| Formula | Space group | Theory | Static dielectric constant |
|---|---|---|---|
| ScGa5N6 | R3, No. 146 | DFT-r2SCAN | 10.7 |
| Ba2TiSnO6 | Fm-3m | DFT-PBE | 36.5 |